Calculated properties

hydroxylated wurtzite ZnO(0001), with 5.6 bridging OH per nm², surface Zn atom (bonded to 3 O, and to I of the adsorbate; 1.2 Å below the adsorbate-free surface's top heavy atom; one of 2 alike) beside reacted SiH2I2 (split into SiH2 (on O) and 2 × I (on Zn)), coverage 0.92 per nm²
functional: PBEsol ΔSCF on r²SCAN+rVV10 geometries
remark: its lab check passed, but had no case like this; the slab has an unscreened polarization field; the slab's own field lowers the top's lines by roughly 0.2 eV against the substrate's; its calibration, in a metal, may not carry over; other products may be lower
Zn 2p3/2 BE (vs. E_vac of the adsorbate-free surface, one-point calibration to experiment): 1024.40 eV

bare a-InGaZnO₄, surface Zn atom (bonded to 3 O, and to N of the adsorbate; 1.0 Å below the adsorbate-free surface's top heavy atom) beside the adsorbed product of the step Hf(NMe2)3* → Hf(NMe2)2* + NMe2* (earlier: Hf(NMe2)4 dissociates at its bond to NMe2), coverage 0.86 per nm²
functional: HSE06 ΔSCF on r²SCAN+rVV10 geometries
remark: its lab check passed, but had no case like this; one small patch, and a learned potential made the glass; its calibration, in a metal, may not carry over; the product may have lower forms
Zn 2p3/2 BE (vs. E_vac of the adsorbate-free surface, one-point calibration to experiment): 1027.66 eV

bare zinc-blende ZnS(110), surface Zn atom (bonded to 3 S, and to Cl of the adsorbate; 0.3 Å below the adsorbate-free surface's top heavy atom) beside intact adsorbed HfCl4, coverage 0.82 per nm²
functional: r²SCAN ΔSCF on r²SCAN+rVV10 geometries
remark: its lab check passed, but had no case like this; its calibration, in a metal, may not carry over
Zn 2p3/2 BE (vs. E_vac of the adsorbate-free surface, one-point calibration to experiment): 1027.22 eV